wurtzite AlN [No. 186], Ge–Zn complex (GeAl–ZnAl), charge -1, spin 1/2, about C1 symmetry, nucleus: Zn with 4 N at 2.01 to 2.06 Å, part of the defect, 3.24 Å from the atom with the most spin / HSE06 (remark: this charge is never the stable one; the isotropic part lacks core polarization) / ⁶⁷Zn HFC tensor eigenvalue of least magnitude 0.12 MHz / principal component of A(⁶⁷Zn) with the second-largest absolute value 0.18 MHz / largest-magnitude principal value of the ⁶⁷Zn hyperfine tensor 0.34 MHz